RhCu7 (space group P-6m2) (at 10 GPa) was studied in GFN1-xTB (tight binding), where its volume equals 13.7 Å³/atom. Within DFT (PBEsol), Nb6Fe7 intermetallic (space group R-3m, No. 166) (at 4 GPa) is found to have a computed energy gap of 0.00 eV. C14H12N2O4 (space group P-1, No. 2) (biaxially strained by +1.6% in the (001) plane, cell otherwise fixed) was studied in HSE06+D3 (remark: doubtful), where its hole effective mass (harmonic mean over directions) equals 6.207 mₑ. Within r2SCAN meta-GGA, Li14P2N6O3 (space group P-3, No. 147) (biaxially strained by -2.4% in the (0001) plane) is found to have an electron effective mass m* of 0.68 mₑ. Ca3In4O9 (calcium indium oxide) (space group R32, No. 155) was studied in r2SCAN meta-GGA, where its volume equals 13.9 Å³/atom. Within RPA@r2SCAN, Ti2VAu (space group P4/mmm) is found to have an energy difference ΔE with respect to the P42/mmc phase of 12.67 meV per atom. indium monosulfide (space group Pnnm, No. 58) (under uniaxial strain of -1.5% in the [100] direction) was studied in DFT (PBEsol) (remark: doubtful: it relaxed to a cell whose proportions differ from the given one's by over 8%), where its hole effective mass (harmonic mean over directions) equals 0.296 mₑ, its strain energy equals 0.348 meV per atom and its applied uniaxial stress (σ > 0 for tension) equals -0.234 GPa. Within DFT (PBEsol), TlMgSbBr6 (space group P312, No. 149) is found to have a computed E_g (direct) of 2.611 eV.